{"formula": "BaSrScTiO6", "sg": "F-43m", "xc": "SevenNet-0 (machine-learned potential)", "V/N [Å^3/atom]": 13.5}